Calculated properties

Crystal; Case; Method; Remark; Shortest adsorbate–surface N–Al distance (N of the adsorbate, Al of the surface) [Å]; net Bader charge of the adsorbed molecule [e]
amorphous Al2O3 with 7.2 OH per nm²; trimethylamine adsorbed, 1.11 nm² cell; r²SCAN+rVV10; "one patch of a glass that a learned potential made; the slab has a lower form"; 2.10; 0.02